Computed values

With ωB97X-D3(BJ), we obtain for gaseous W(CO)5(NMe3)⁻ (doublet, anion of: pentacarbonyl(trimethylamine)tungsten) a max. Hirshfeld spin population per carbonyl ligand of 0.20 and a trimethylamine-ligand Hirshfeld spin population of 0.12.